Calculated properties

At the DFT-r2SCAN level, ScHfN₂ (space group R-3m) shows a magnetic moment of 0.00 μB/atom.